Task: estimate the DFT (r2SCAN) result for La<sub>4</sub>MnOS<sub>6</sub> (space group No. 186).
Answer: per-axis rms displacement of La atoms from equilibrium at 0 K 0.040 Å, per-axis rms displacement of Mn atoms from equilibrium at 0 K 0.054 Å, per-axis rms displacement of O atoms from equilibrium at 0 K 0.058 Å and per-axis rms displacement of S atoms from equilibrium at 0 K 0.055 Å

Q: What does DFT (r2SCAN) give for scheelite-type silver(I) perrhenate?
A: The per-axis rms displacement of Ag atoms from equilibrium at 0 K is 0.048 Å, the per-axis rms displacement of Re atoms from equilibrium at 0 K is 0.036 Å and the per-axis rms displacement of O atoms from equilibrium at 0 K is 0.066 Å.

Q: What does r²SCAN+U give for CrAlSbO6 (space group P42nm)?
A: The per-axis rms displacement of Al atoms from equilibrium at 0 K is 0.043 Å, the per-axis rms displacement of Cr atoms from equilibrium at 0 K is 0.034 Å, the per-axis rms displacement of Sb atoms from equilibrium at 0 K is 0.028 Å and the per-axis rms displacement of O atoms from equilibrium at 0 K is 0.051 Å.

Q: What does DFT (r2SCAN) give for the zirconium tantalum carbide Zr<sub>3</sub>TaC<sub>4</sub> (space group No. 65)?
A: The per-axis rms displacement of Zr atoms from equilibrium at 0 K is 0.030 Å, the per-axis rms displacement of Ta atoms from equilibrium at 0 K is 0.027 Å and the per-axis rms displacement of C atoms from equilibrium at 0 K is 0.051 Å.

Task: estimate the r²SCAN+rVV10 result for AgZnGaSe3 (space group Cm).
Answer: per-axis rms displacement of Ag atoms from equilibrium at 0 K 0.054 Å, per-axis rms displacement of Zn atoms from equilibrium at 0 K 0.050 Å, per-axis rms displacement of Ga atoms from equilibrium at 0 K 0.045 Å and per-axis rms displacement of Se atoms from equilibrium at 0 K 0.044 Å

Q: What does DFT (r2SCAN) give for BiGa<sub>2</sub>Al(BO<sub>3</sub>)<sub>4</sub> (space group No. 5)?
A: The per-axis rms displacement of Bi atoms from equilibrium at 0 K is 0.031 Å, the per-axis rms displacement of Ga atoms from equilibrium at 0 K is 0.035 Å, the per-axis rms displacement of Al atoms from equilibrium at 0 K is 0.043 Å, the per-axis rms displacement of B atoms from equilibrium at 0 K is 0.050 Å and the per-axis rms displacement of O atoms from equilibrium at 0 K is 0.054 Å.

Q: What does DFT (r2SCAN) give for the tantalum germanide Ta<sub>5</sub>Ge<sub>3</sub> (space group No. 140)?
A: The per-axis rms displacement of Ta atoms from equilibrium at 0 K is 0.028 Å and the per-axis rms displacement of Ge atoms from equilibrium at 0 K is 0.036 Å.

Q: What does r²SCAN+rVV10 give for SrYCuTe2Se (space group Cmcm, No. 63)?
A: The per-axis rms displacement of Sr atoms from equilibrium at 0 K is 0.047 Å, the per-axis rms displacement of Y atoms from equilibrium at 0 K is 0.041 Å, the per-axis rms displacement of Cu atoms from equilibrium at 0 K is 0.055 Å, the per-axis rms displacement of Te atoms from equilibrium at 0 K is 0.039 Å and the per-axis rms displacement of Se atoms from equilibrium at 0 K is 0.042 Å.